Simulation summary

Calculations on Se5 Zr3 (space group R-3m) with r²SCAN+rVV10 yield a V/N of 24.6 A^3/atom.
With r²SCAN+rVV10, we obtain for As2 Ir1 Mg1 Se6 (space group P21) a V/N of 23.1 A^3/atom.
With r2SCAN, we obtain for Mn3FeGe3 (space group Pmma) a V/N of 14.7 A^3/atom.
Calculations on N6 Ta3 Y1 (space group P21/c) with r2SCAN yield a V/N of 12.3 A^3/atom.
With r2SCAN, we obtain for Co2Zr2TaN5 (space group Cm) a V/N of 11.1 A^3/atom.
Calculations on C1 Sn2 (space group C2/m) with r2SCAN yield a V/N of 28.2 A^3/atom.
Calculations on Ge1 Hf2 N4 (space group Pnma) with HSE06 yield a V/N of 12.5 A^3/atom.
With r²SCAN+rVV10, we obtain for C5HB2N2 (space group R-3m) a V/N of 7.1 A^3/atom.